Relaxed structures from a DFT study of S on Zn's site at the S core of the 30° Shockley partial in ZnS (F-43m)

They can include metastable forms and reference structures, such as a clean host or a free molecule. Learned potentials proposed many of the starting structures, and made any amorphous part.

The defect in the dipole's cell (S289Zn287), relaxed in r2SCAN:
576
Lattice="20.4859 -18.6917 0.9476 19.2474 18.6917 -1.1336 0 0 15.2456" pbc="T T T"
Zn 25.911 9.793 -0.556
S 10.46 8.945 -0.526
S 23.723 8.962 -0.455
S 12.689 12.056 -0.451
S 25.897 12.085 -0.526
S 14.94 5.837 -0.371
S 21.567 5.839 -0.358
Zn 23.746 6.651 -0.428
S 17.112 8.942 -0.389
Zn 12.675 9.701 -0.441
Zn 19.316 9.727 -0.396
S 19.313 12.056 -0.382
Zn 14.911 12.813 -0.387
Zn 21.526 12.857 -0.431
Zn 21.628 3.516 -0.267
Zn 17.14 6.606 -0.347
S 21.523 15.183 -0.346
Zn 17.176 15.946 -0.311
S 19.455 2.723 -0.238
S 24.026 -0.404 -0.065
Zn 13.054 0.388 -0.053
Zn 19.611 0.395 -0.079
Zn 26.153 0.442 -0.099
S 10.904 -0.413 -0.021
S 15.379 -3.495 0.126
S 22.006 -3.499 0.096
Zn 17.554 -2.717 0.079
Zn 24.2 -2.743 0.125
S 28.746 -3.443 0.228
Zn 10.86 -2.774 0.21
S 26.526 -6.595 0.253
Zn 28.735 -5.829 0.325
S 8.707 -3.429 0.379
Zn 8.816 -5.685 0.456
Zn 30.986 -2.773 0.541
S 35.434 -3.533 0.623
Zn 4.521 -2.759 0.65
S 31.174 -0.397 0.798
S 37.76 -0.401 0.757
Zn 35.598 0.395 0.796
S 4.556 -0.38 0.875
Zn 2.405 0.412 0.933
S 35.747 2.725 0.973
Zn 31.473 3.607 1.1
Zn 4.821 3.56 1.171
S 31.457 5.897 1.155
Zn 29.253 0.631 1.322
S 29.259 2.874 1.342
Zn 7.127 6.606 1.33
Zn 27.03 6.703 1.34
S 27.018 8.999 1.34
S 9.417 2.692 1.411
Zn 24.814 12.887 1.378
Zn 11.63 3.467 1.536
S 11.591 5.822 1.46
S 24.863 5.861 1.474
Zn 13.8 6.586 1.522
Zn 20.45 6.623 1.545
S 13.787 8.935 1.471
S 20.421 8.949 1.51
Zn 15.998 9.704 1.512
Zn 22.618 9.753 1.453
S 16.006 12.046 1.519
S 22.608 12.071 1.475
Zn 18.221 12.829 1.526
S 16.143 2.727 1.646
S 22.745 2.72 1.647
Zn 24.894 3.551 1.558
S 18.259 5.835 1.567
S 18.242 15.166 1.593
Zn 20.46 15.964 1.561
Zn 18.328 3.503 1.656
S 20.731 -0.395 1.841
S 27.326 -0.386 1.836
Zn 9.735 0.358 1.797
Zn 16.317 0.394 1.827
Zn 22.896 0.398 1.823
S 14.152 -0.385 1.871
S 18.683 -3.496 1.991
Zn 14.236 -2.719 2.017
Zn 20.868 -2.727 1.988
S 23.084 -15.933 2.053
Zn 18.712 -15.163 2.06
S 18.769 -12.831 2.123
Zn 20.979 -12.048 2.118
S 20.991 -9.71 2.125
Zn 16.584 -8.923 2.145
S 16.551 -6.601 2.111
S 23.187 -6.6 2.102
Zn 18.741 -5.826 2.079
S 12.075 -3.507 2.112
S 25.358 -3.493 2.05
Zn 27.564 -2.753 2.097
S 25.377 -12.793 2.172
Zn 14.413 -12.016 2.189
S 14.39 -9.707 2.208
S 27.628 -9.726 2.236
Zn 23.199 -8.945 2.151
S 29.848 -6.6 2.249
Zn 12.117 -5.815 2.198
Zn 25.393 -5.85 2.15
Zn 29.84 -8.969 2.316
Zn 9.965 -8.896 2.332
S 9.933 -6.598 2.331
Zn 32.073 -5.874 2.399
S 32.106 -3.512 2.45
Zn 7.801 -2.736 2.36
Zn 34.349 -2.764 2.532
S 5.562 -3.494 2.593
S 34.479 -0.416 2.692
Zn 32.351 0.429 2.725
Zn 38.865 0.404 2.673
S 1.294 -0.384 2.822
S 7.802 -0.418 2.783
Zn 5.692 0.433 2.761
Zn 34.7 3.538 2.888
S 32.488 2.735 2.986
S 5.951 2.766 3.053
Zn 30.355 6.687 3.067
S 8.233 5.826 3.247
S 28.15 5.927 3.232
Zn 8.216 3.466 3.252
Zn 28.122 3.645 3.259
S 10.459 8.933 3.286
Zn 25.908 9.775 3.255
S 25.892 12.078 3.283
S 14.926 5.828 3.44
Zn 10.456 6.565 3.356
Zn 23.744 6.647 3.382
S 17.106 8.936 3.422
S 23.718 8.96 3.356
Zn 12.672 9.692 3.372
Zn 19.31 9.722 3.415
S 12.687 12.048 3.361
S 19.31 12.053 3.429
Zn 14.908 12.808 3.425
Zn 21.52 12.851 3.387
S 12.793 2.714 3.471
S 26.013 2.745 3.467
Zn 14.988 3.487 3.532
Zn 21.625 3.514 3.544
S 21.565 5.837 3.454
Zn 17.127 6.599 3.464
S 21.531 15.179 3.456
Zn 17.169 15.946 3.504
S 19.452 2.721 3.574
S 17.435 -0.388 3.745
S 24.026 -0.404 3.745
Zn 19.606 0.393 3.731
Zn 26.153 0.442 3.711
S 10.899 -0.423 3.767
Zn 13.029 0.39 3.779
S 15.375 -3.497 3.924
S 22.006 -3.5 3.905
Zn 17.551 -2.718 3.885
Zn 24.199 -2.743 3.936
S 19.779 -15.951 3.963
Zn 22.001 -15.162 3.963
S 22.067 -12.821 4.026
Zn 17.687 -12.041 4.034
S 17.685 -9.714 4.046
Zn 19.885 -8.937 4.029
S 19.862 -6.603 3.988
Zn 15.429 -5.82 4.013
Zn 22.059 -5.839 3.999
S 28.746 -3.446 4.041
Zn 10.97 -2.733 4.032
S 15.482 -12.834 4.084
Zn 24.285 -12.049 4.084
S 24.306 -9.703 4.07
Zn 26.526 -8.966 4.14
Zn 13.28 -8.92 4.116
S 13.248 -6.611 4.09
S 26.526 -6.601 4.071
Zn 28.734 -5.831 4.139
S 11.085 -9.707 4.214
Zn 8.851 -5.839 4.265
S 8.813 -3.543 4.305
S 35.429 -3.537 4.437
Zn 30.985 -2.775 4.353
Zn 4.503 -2.711 4.503
S 31.175 -0.399 4.61
S 37.759 -0.403 4.57
Zn 35.597 0.395 4.61
S 4.565 -0.374 4.652
Zn 2.413 0.412 4.73
S 35.744 2.725 4.787
Zn 8.96 0.274 4.881
Zn 31.473 3.598 4.905
Zn 4.856 3.5 4.973
S 31.457 5.887 4.952
Zn 29.251 0.626 5.13
S 9.33 2.64 5.149
S 27.017 8.986 5.149
S 29.257 2.868 5.15
Zn 7.14 6.558 5.169
Zn 27.028 6.689 5.15
Zn 24.803 12.85 5.205
Zn 11.57 3.373 5.344
S 11.566 5.762 5.27
S 24.86 5.855 5.284
Zn 13.769 6.555 5.335
S 13.776 8.912 5.283
S 20.412 8.941 5.321
Zn 15.985 9.691 5.324
Zn 22.61 9.737 5.269
S 16 12.036 5.33
S 22.597 12.056 5.289
Zn 18.214 12.823 5.338
Zn 24.893 3.546 5.368
S 18.25 5.829 5.376
Zn 20.442 6.615 5.356
S 18.245 15.162 5.401
Zn 20.464 15.961 5.372
S 16.131 2.72 5.453
S 22.744 2.717 5.457
Zn 18.317 3.497 5.466
S 20.732 -0.397 5.648
S 27.323 -0.389 5.646
Zn 16.306 0.388 5.639
Zn 22.897 0.395 5.633
S 14.146 -0.395 5.685
S 18.685 -3.498 5.796
Zn 14.25 -2.723 5.825
Zn 20.869 -2.728 5.796
S 23.095 -15.94 5.863
Zn 18.71 -15.163 5.876
S 18.763 -12.831 5.938
Zn 20.974 -12.049 5.933
S 20.986 -9.711 5.94
S 16.551 -6.603 5.917
S 23.183 -6.6 5.917
Zn 18.74 -5.828 5.887
S 12.095 -3.528 5.932
S 25.355 -3.495 5.862
Zn 27.561 -2.756 5.909
S 25.388 -12.84 5.984
Zn 14.412 -12.022 5.997
S 14.389 -9.712 6.011
Zn 16.582 -8.925 5.952
Zn 23.193 -8.945 5.97
Zn 25.389 -5.851 5.963
Zn 12.139 -5.834 6.005
S 27.629 -9.761 6.056
Zn 9.979 -8.954 6.137
Zn 29.835 -8.985 6.128
S 9.965 -6.659 6.138
S 29.844 -6.613 6.061
Zn 32.069 -5.882 6.21
Zn 7.728 -2.714 6.211
S 32.102 -3.518 6.262
Zn 34.344 -2.766 6.344
S 5.534 -3.532 6.403
S 34.474 -0.417 6.502
Zn 32.347 0.432 6.539
Zn 38.873 0.401 6.483
S 1.305 -0.388 6.626
Zn 5.713 0.346 6.568
S 7.799 -0.483 6.657
Zn 34.694 3.54 6.701
S 32.482 2.739 6.801
S 5.951 2.7 6.876
Zn 30.361 6.647 6.874
S 28.148 5.913 7.042
Zn 8.234 3.303 7.086
Zn 28.12 3.632 7.069
S 8.243 5.723 7.075
S 10.453 8.909 7.095
Zn 25.907 9.749 7.072
S 25.891 12.051 7.097
S 14.916 5.812 7.249
Zn 10.442 6.535 7.159
Zn 23.74 6.636 7.194
S 17.099 8.928 7.232
S 23.713 8.949 7.168
Zn 12.664 9.679 7.18
Zn 19.303 9.715 7.227
S 12.684 12.038 7.171
S 19.303 12.047 7.24
Zn 14.904 12.803 7.236
Zn 21.513 12.841 7.205
S 12.771 2.675 7.279
S 26.01 2.738 7.278
Zn 14.958 3.466 7.334
S 21.561 5.832 7.263
Zn 17.117 6.59 7.273
S 21.525 15.17 7.267
Zn 17.17 15.942 7.314
S 19.452 2.719 7.38
Zn 21.624 3.51 7.354
S 17.445 -0.391 7.55
Zn 19.612 0.392 7.539
Zn 26.151 0.436 7.522
S 24.023 -0.407 7.556
Zn 12.964 0.319 7.588
S 15.393 -3.504 7.728
S 22.001 -3.499 7.718
Zn 17.563 -2.72 7.693
Zn 24.195 -2.745 7.747
S 10.869 -0.487 7.653
S 19.785 -15.954 7.775
Zn 22.011 -15.169 7.772
S 22.068 -12.828 7.836
Zn 17.679 -12.039 7.847
Zn 19.876 -8.935 7.841
S 19.855 -6.601 7.801
Zn 15.434 -5.826 7.824
Zn 22.052 -5.838 7.811
S 15.474 -12.831 7.899
Zn 24.29 -12.072 7.885
S 17.676 -9.711 7.861
S 24.306 -9.72 7.878
Zn 26.523 -8.973 7.946
Zn 13.284 -8.935 7.926
S 13.258 -6.627 7.901
S 26.523 -6.608 7.88
Zn 28.731 -5.836 7.948
S 28.743 -3.449 7.852
Zn 11.015 -2.735 7.879
S 11.101 -9.753 8.014
S 8.861 -3.633 8.018
Zn 8.867 -5.92 8.071
S 35.429 -3.541 8.246
Zn 30.983 -2.777 8.164
Zn 4.496 -2.734 8.338
S 31.174 -0.4 8.422
S 37.756 -0.405 8.375
Zn 35.595 0.395 8.418
S 4.561 -0.394 8.48
Zn 2.408 0.405 8.543
S 35.743 2.725 8.597
Zn 31.47 3.603 8.725
Zn 4.867 3.484 8.776
S 31.449 5.893 8.782
Zn 29.251 0.625 8.945
S 29.255 2.868 8.965
Zn 7.143 6.551 8.952
Zn 27.023 6.672 8.962
S 27.014 8.965 8.964
Zn 24.799 12.819 9.033
S 9.411 2.59 9.058
S 11.58 5.785 9.084
S 24.855 5.845 9.096
Zn 13.786 6.567 9.145
S 13.78 8.919 9.094
S 20.409 8.937 9.131
Zn 15.99 9.695 9.136
Zn 22.606 9.73 9.082
S 16.001 12.038 9.142
S 22.588 12.045 9.102
Zn 11.612 3.419 9.157
Zn 24.89 3.537 9.18
S 18.251 5.829 9.184
Zn 20.442 6.612 9.167
Zn 18.216 12.824 9.153
S 18.245 15.162 9.212
Zn 20.467 15.957 9.193
S 16.138 2.722 9.254
S 22.741 2.713 9.268
Zn 18.322 3.499 9.272
Zn 16.335 0.395 9.446
Zn 22.895 0.392 9.445
S 14.187 -0.402 9.482
S 20.73 -0.397 9.461
S 27.322 -0.39 9.458
Zn 9.804 0.257 9.515
S 18.68 -3.496 9.615
Zn 14.289 -2.727 9.637
Zn 20.865 -2.729 9.611
S 23.101 -15.947 9.677
Zn 18.708 -15.163 9.682
S 18.761 -12.83 9.746
Zn 20.971 -12.048 9.738
S 20.983 -9.71 9.747
S 16.544 -6.6 9.738
S 23.182 -6.601 9.724
Zn 18.734 -5.826 9.703
S 12.155 -3.561 9.739
S 25.353 -3.496 9.673
Zn 27.56 -2.757 9.719
S 25.391 -12.855 9.792
Zn 14.405 -12.018 9.815
S 14.38 -9.708 9.836
Zn 16.575 -8.922 9.77
Zn 23.191 -8.946 9.771
Zn 12.14 -5.864 9.822
Zn 25.388 -5.853 9.771
S 27.63 -9.769 9.858
Zn 9.991 -9.026 9.936
Zn 29.835 -8.987 9.931
S 9.995 -6.749 9.918
S 29.844 -6.615 9.87
Zn 32.069 -5.882 10.019
Zn 7.79 -3.049 9.959
S 32.103 -3.518 10.072
S 5.533 -3.561 10.219
Zn 34.346 -2.766 10.154
S 34.476 -0.417 10.313
Zn 38.859 0.402 10.289
S 7.729 -0.626 10.393
S 1.287 -0.389 10.43
Zn 5.623 0.386 10.41
Zn 32.349 0.432 10.351
Zn 34.695 3.54 10.512
S 32.483 2.739 10.615
S 5.989 2.705 10.693
Zn 30.354 6.674 10.707
Zn 8.269 3.395 10.897
Zn 28.12 3.636 10.884
S 8.247 5.775 10.883
S 28.147 5.917 10.86
S 10.458 8.931 10.905
Zn 25.895 9.746 10.885
S 25.882 12.035 10.92
Zn 10.457 6.564 10.968
Zn 23.739 6.63 11.006
S 17.108 8.938 11.044
S 23.707 8.939 10.98
Zn 12.672 9.693 10.99
Zn 19.313 9.723 11.041
S 12.687 12.049 10.982
Zn 14.909 12.809 11.047
Zn 21.522 12.855 11.025
S 12.815 2.712 11.095
S 26.011 2.74 11.092
Zn 15.006 3.489 11.145
S 14.935 5.83 11.061
S 21.559 5.829 11.075
Zn 17.135 6.602 11.085
S 19.31 12.053 11.052
S 21.545 15.18 11.073
Zn 17.174 15.945 11.126
S 19.451 2.719 11.192
Zn 21.624 3.508 11.165
Zn 26.151 0.438 11.335
S 17.447 -0.389 11.369
S 24.023 -0.406 11.368
Zn 13.069 0.375 11.358
Zn 19.615 0.393 11.355
S 22.002 -3.499 11.53
Zn 17.558 -2.719 11.516
S 10.94 -0.444 11.475
S 19.781 -15.953 11.582
Zn 22.003 -15.163 11.575
S 22.066 -12.823 11.641
S 19.856 -6.601 11.613
Zn 15.425 -5.821 11.647
Zn 22.054 -5.838 11.621
S 15.385 -3.499 11.567
Zn 10.987 -2.811 11.625
Zn 24.196 -2.744 11.558
S 15.475 -12.831 11.711
Zn 24.286 -12.058 11.679
Zn 17.68 -12.039 11.658
S 17.677 -9.712 11.672
S 24.305 -9.711 11.68
Zn 26.526 -8.972 11.748
Zn 19.878 -8.935 11.651
S 13.246 -6.618 11.739
S 26.525 -6.607 11.688
S 8.965 -3.806 11.737
S 28.744 -3.448 11.662
Zn 13.272 -8.926 11.752
Zn 8.879 -6.027 11.849
Zn 28.733 -5.834 11.757
S 11.082 -9.723 11.87
Zn 30.984 -2.776 11.975
S 35.431 -3.535 12.057
Zn 4.567 -2.755 12.23
S 31.173 -0.399 12.233
S 37.76 -0.402 12.191
Zn 35.598 0.395 12.23
S 4.518 -0.38 12.298
Zn 2.373 0.416 12.345
S 7.809 -1.408 12.448
S 35.745 2.725 12.407
Zn 31.471 3.606 12.537
Zn 4.849 3.523 12.565
S 31.453 5.896 12.598
Zn 29.252 0.629 12.757
S 29.257 2.871 12.779
Zn 7.137 6.577 12.768
Zn 27.027 6.691 12.777
S 27.017 8.984 12.78
Zn 24.808 12.946 12.84
S 9.481 2.765 12.859
S 11.61 5.854 12.896
S 24.86 5.853 12.91
S 13.794 8.948 12.906
S 20.418 8.943 12.943
Zn 16.005 9.711 12.947
Zn 22.614 9.749 12.892
S 22.609 12.058 12.911
Zn 11.694 3.514 12.971
Zn 24.893 3.545 12.993
S 18.258 5.834 12.998
Zn 13.82 6.604 12.957
Zn 20.449 6.619 12.979
S 16.009 12.051 12.953
Zn 18.224 12.832 12.962
S 18.253 15.169 13.022
Zn 20.481 15.958 12.991
S 16.146 2.727 13.075
S 22.743 2.717 13.08
Zn 18.331 3.503 13.088
S 14.167 -0.388 13.298
S 20.733 -0.396 13.276
S 27.323 -0.387 13.27
Zn 16.329 0.396 13.26
Zn 22.898 0.395 13.259
Zn 9.902 0.492 13.322
S 18.684 -3.496 13.43
Zn 20.869 -2.727 13.424
S 23.093 -15.934 13.48
Zn 18.709 -15.163 13.494
Zn 20.975 -12.047 13.548
S 23.184 -6.599 13.534
Zn 18.738 -5.827 13.516
S 25.355 -3.493 13.483
Zn 27.562 -2.754 13.53
Zn 14.245 -2.721 13.464
S 18.764 -12.83 13.556
S 25.386 -12.822 13.588
Zn 14.409 -12.017 13.628
S 14.385 -9.707 13.649
S 20.987 -9.709 13.557
Zn 16.579 -8.922 13.582
Zn 23.194 -8.943 13.58
S 16.548 -6.601 13.551
Zn 12.108 -5.822 13.639
Zn 25.391 -5.849 13.579
S 12.087 -3.511 13.58
S 27.631 -9.748 13.669
Zn 29.838 -8.974 13.745
S 29.846 -6.605 13.681
Zn 9.972 -8.929 13.795
S 9.944 -6.642 13.822
Zn 32.072 -5.876 13.831
S 32.105 -3.514 13.883
Zn 34.348 -2.764 13.965
S 7.688 -0.067 13.962
S 5.627 -3.492 14.063
S 34.477 -0.415 14.125
Zn 38.87 0.401 14.107
Zn 32.349 0.432 14.161
Zn 5.492 0.524 14.222
S 1.3 -0.384 14.256
Zn 34.698 3.539 14.323
S 32.486 2.739 14.425
S 5.932 2.83 14.518
Zn 30.355 6.686 14.516
Zn 8.242 3.426 14.715
Zn 28.121 3.644 14.696
S 8.243 5.806 14.696
S 28.15 5.926 14.671
Zn 10.457 6.581 14.787
S 12.817 2.726 14.914
S 26.013 2.744 14.904
Zn 15.011 3.496 14.966
S 17.441 -0.387 15.182
S 19.782 -15.952 15.393
Zn 22.004 -15.16 15.389
S 19.861 -6.602 15.424
Zn 22.059 -5.838 15.433
S 15.481 -12.832 15.522
S 22.068 -12.82 15.453
Zn 24.285 -12.053 15.492
Zn 17.686 -12.04 15.469
S 17.683 -9.713 15.482
S 24.307 -9.704 15.492
Zn 19.884 -8.936 15.463
S 13.244 -6.606 15.539
Zn 15.424 -5.818 15.455
Zn 26.523 -8.957 15.56
Zn 13.278 -8.914 15.56
S 11.088 -9.71 15.68
